[r2SCAN with spin-orbit coupling] Cs2AgBiI6 (P-3m1): r2SCAN spin splitting at the valence band maximum = 0.000 meV, Rashba parameter at the VBM (r2SCAN) = 0.00 eV Å, CBM spin splitting (r2SCAN) = 0.000 meV, Rashba parameter at the conduction band minimum (r2SCAN) = 0.00 eV Å, valence-band-edge valley splitting calculated with r²SCAN = 0.000 meV
[r2SCAN with spin-orbit coupling] LuAcS3 (Cmcm): r2SCAN spin splitting at the valence band maximum = 0.000 meV, Rashba parameter at the VBM (r2SCAN) = 0.00 eV Å, CBM spin splitting (r2SCAN) = 0.000 meV, Rashba parameter at the conduction band minimum (r2SCAN) = 0.00 eV Å, valence-band-edge valley splitting calculated with r²SCAN = 0.000 meV
[r2SCAN with spin-orbit coupling] Rb3NaAu4 (I-4m2): r2SCAN spin splitting at the valence band maximum = 4 meV, CBM spin splitting (r2SCAN) = 0.000 meV, Rashba parameter at the conduction band minimum (r2SCAN) = 0.00 eV Å, valence-band-edge valley splitting calculated with r²SCAN = 4 meV
[r2SCAN with spin-orbit coupling] Tl3TaS4 (I-43m): r2SCAN spin splitting at the valence band maximum = 5 meV, Rashba parameter at the VBM (r2SCAN) = 0.20 eV Å, r2SCAN share of the spin texture along one axis near the VBM = 100 %, r2SCAN split-off energy at the conduction band minimum = 0.604 eV, CBM spin splitting (r2SCAN) = 0.000 meV
[r2SCAN with spin-orbit coupling] galena (PbS): r2SCAN spin splitting at the valence band maximum = 0.000 meV, Rashba parameter at the VBM (r2SCAN) = 0.00 eV Å, CBM spin splitting (r2SCAN) = 0.000 meV, Rashba parameter at the conduction band minimum (r2SCAN) = 0.00 eV Å, valence-band-edge valley splitting calculated with r²SCAN = 0.000 meV
[r2SCAN with spin-orbit coupling] CsAsS2 (Cc): r2SCAN spin splitting at the valence band maximum = 10 meV, CBM spin splitting (r2SCAN) = 2 meV, Rashba parameter at the conduction band minimum (r2SCAN) = 0.06 eV Å, single-axis share of the spin texture at the conduction band minimum in r²SCAN = 98 %, overall single-axis fraction of the CBM spin texture (r2SCAN) = 98 %
[r2SCAN with spin-orbit coupling] CsCaBi (Pnma): r2SCAN spin splitting at the valence band maximum = 0.000 meV, Rashba parameter at the VBM (r2SCAN) = 0.00 eV Å, CBM spin splitting (r2SCAN) = 0.000 meV, Rashba parameter at the conduction band minimum (r2SCAN) = 0.00 eV Å, valence-band-edge valley splitting calculated with r²SCAN = 0.000 meV
[r2SCAN with spin-orbit coupling] TlMg4AsSe4 (R3m): r2SCAN spin splitting at the valence band maximum = 0.000 meV, Rashba parameter at the VBM (r2SCAN) = 0.00 eV Å, CBM spin splitting (r2SCAN) = 0.000 meV, Rashba parameter at the conduction band minimum (r2SCAN) = 0.02 eV Å, valence-band-edge valley splitting calculated with r²SCAN = 0.000 meV
[r2SCAN with spin-orbit coupling] Zn2Hf3Ta2O13 (P1): r2SCAN spin splitting at the valence band maximum = 2 meV, Rashba parameter at the VBM (r2SCAN) = 0.04 eV Å, CBM spin splitting (r2SCAN) = 21 meV, valence-band-edge valley splitting calculated with r²SCAN = 0.000 meV
[r2SCAN with spin-orbit coupling] Cs2PbI2Cl2 (I4/mmm): r2SCAN spin splitting at the valence band maximum = 0.000 meV, Rashba parameter at the VBM (r2SCAN) = 0.00 eV Å, CBM spin splitting (r2SCAN) = 0.000 meV, Rashba parameter at the conduction band minimum (r2SCAN) = 0.00 eV Å, valence-band-edge valley splitting calculated with r²SCAN = 0.000 meV
[r2SCAN with spin-orbit coupling] Bi2SeSF2 (P4/nmm): r2SCAN spin splitting at the valence band maximum = 0.000 meV, Rashba parameter at the VBM (r2SCAN) = 0.00 eV Å, CBM spin splitting (r2SCAN) = 0.000 meV, Rashba parameter at the conduction band minimum (r2SCAN) = 0.00 eV Å, valence-band-edge valley splitting calculated with r²SCAN = 0.000 meV
[r2SCAN with spin-orbit coupling] RbLuW2O8 (P-3m1): r2SCAN spin splitting at the valence band maximum = 0.000 meV, Rashba parameter at the VBM (r2SCAN) = 0.00 eV Å, CBM spin splitting (r2SCAN) = 0.000 meV, Rashba parameter at the conduction band minimum (r2SCAN) = 0.00 eV Å, valence-band-edge valley splitting calculated with r²SCAN = 0.000 meV
[r2SCAN with spin-orbit coupling] BiSeI (P3m1): r2SCAN spin splitting at the valence band maximum = 156 meV, Rashba parameter at the VBM (r2SCAN) = 1.31 eV Å, r2SCAN share of the spin texture along one axis near the VBM = 50 %, CBM spin splitting (r2SCAN) = 484 meV, Rashba parameter at the conduction band minimum (r2SCAN) = 3.58 eV Å
[r2SCAN with spin-orbit coupling] K2PtBi2 (Cmcm): r2SCAN spin splitting at the valence band maximum = 0.000 meV, Rashba parameter at the VBM (r2SCAN) = 0.00 eV Å, CBM spin splitting (r2SCAN) = 0.000 meV, Rashba parameter at the conduction band minimum (r2SCAN) = 0.00 eV Å, valence-band-edge valley splitting calculated with r²SCAN = 0.000 meV
[r2SCAN with spin-orbit coupling] BiGaO3 (Cm): r2SCAN spin splitting at the valence band maximum = 20 meV, Rashba parameter at the VBM (r2SCAN) = 0.37 eV Å, r2SCAN share of the spin texture along one axis near the VBM = 75 %, overall proportion of VBM spin polarization along one axis from r2SCAN = 64 %, CBM spin splitting (r2SCAN) = 15 meV
[r2SCAN with spin-orbit coupling] Lu2InF7 (Cmm2): r2SCAN spin splitting at the valence band maximum = 0.000 meV, Rashba parameter at the VBM (r2SCAN) = 0.01 eV Å, CBM spin splitting (r2SCAN) = 0.000 meV, Rashba parameter at the conduction band minimum (r2SCAN) = 0.03 eV Å, valence-band-edge valley splitting calculated with r²SCAN = 0.000 meV